Computed values

Calculations on CuZn2AlTe4 (space group I-42m) with DD-r2SCANH with spin-orbit coupling yield a DD-r2SCANH minimum direct gap minus fundamental gap of 0.00 eV.
With DD-r2SCANH with spin-orbit coupling, we obtain for SrAlSiH (space group P3m1) a DD-r2SCANH minimum direct gap minus fundamental gap of 0.61 eV.
With DD-r2SCANH with spin-orbit coupling, we obtain for K2PdCl4 (space group P4/mmm) a DD-r2SCANH minimum direct gap minus fundamental gap of 0.00 eV.
Calculations on RbCa2InBr6 (space group Amm2) with DD-r2SCANH with spin-orbit coupling yield a DD-r2SCANH minimum direct gap minus fundamental gap of 0.19 eV.
Calculations on B2O3 (space group I-42d) with DD-r2SCANH yield a DD-r2SCANH minimum direct gap minus fundamental gap of 0.00 eV.
Calculations on NbSe2Br2 (space group C2/m) with DD-r2SCANH with spin-orbit coupling yield a DD-r2SCANH minimum direct gap minus fundamental gap of 0.06 eV.
With DD-r2SCANH, we obtain for Be5(BF4)2F8 (space group C2) a DD-r2SCANH minimum direct gap minus fundamental gap of 0.01 eV.
With DD-r2SCANH with spin-orbit coupling, we obtain for KGe2N3 (space group Pbcn) a DD-r2SCANH minimum direct gap minus fundamental gap of 0.08 eV.
With DD-r2SCANH with spin-orbit coupling, we obtain for Ag3Au5S4 (space group P-1) a DD-r2SCANH minimum direct gap minus fundamental gap of 0.00 eV.
With DD-r2SCANH with spin-orbit coupling, we obtain for Hg3Te2Br2 (space group I2_13) a DD-r2SCANH minimum direct gap minus fundamental gap of 0.02 eV.
With DD-r2SCANH with spin-orbit coupling, we obtain for Hg2OI (space group P2/m) a DD-r2SCANH minimum direct gap minus fundamental gap of 0.08 eV.
With DD-r2SCANH with spin-orbit coupling, we obtain for Rb2Li4Te3 (space group I4/mmm) a DD-r2SCANH minimum direct gap minus fundamental gap of 0.04 eV.